First-principles data

the gas-phase reaction AsBr3 → AsBr2 + Br was studied in a collision-limit estimate on ωB97M-V//PBE0-D3(BJ) (remark: not checked against measurements), where its log10 of an upper bound on the high-pressure rate constant in s⁻¹ (200 °C) equals -8.8, its log10 of an upper bound on the high-pressure rate constant in s⁻¹ (300 °C) equals -4.3 and its log10 of an upper bound on the high-pressure rate constant in s⁻¹ (400 °C) equals -1.2.

the gas-phase reaction Ta(NEt)I3 → Ta(NEt)I2 + I was studied in a collision-limit estimate on CCSD(T)//PBE0-D3(BJ) (remark: not checked against measurements), where its log10 of an upper bound on the high-pressure rate constant in s⁻¹ (200 °C) equals -19.2, its log10 of an upper bound on the high-pressure rate constant in s⁻¹ (300 °C) equals -12.7 and its log10 of an upper bound on the high-pressure rate constant in s⁻¹ (400 °C) equals -8.2.